Calculated properties

Ni3WV3Si5 (R3m)
functional: DFT-PBEsol
density of states within about 0.4 eV of the Fermi level: 0.726 states/eV per atom
spin polarisation near the Fermi level: 0.43 %
largest spin moment on one atom: 0.417 μB

CaPbMo2O8 (I-4)
functional: SCAN
onset of strong absorption (10 per μm): 3.330 eV
reflectance at 589 nm: 16.97 %
refractive index at 589 nm: 2.401
extinction coefficient at 589 nm: 0.000
refractive index at 193 nm: 2.264
extinction coefficient at 193 nm: 0.857

alpha-B
functional: DFT-PBEsol
theoretical smallest direct gap: 1.655 eV
experimental value: B (amorphous): smallest direct gap 2.08 eV (298 K, onset of direct absorption, tentative assignment, 0.37 um film, optical absorption)

GaCoInF6 (C2)
functional: DFT (r2SCAN)
bulk modulus: 41 GPa